{"formula": "reaction MoOCl4(g) + 3/2 N2H4(g) → Mo(s) + 3/2 N2(g) + 4 HCl(g) + H2O(g)", "xc": "rev-vdW-DF2", "remark": "this method missed its lab check, putting depositions too far uphill", "electronic reaction energy ΔE_r [eV]": 0.48, "reaction free energy at 200 °C with each gas at 1 bar [eV]": -2.67, "reaction free energy at 300 °C with each gas at 1 bar [eV]": -3.21, "reaction free energy at 400 °C with each gas at 1 bar [eV]": -3.76}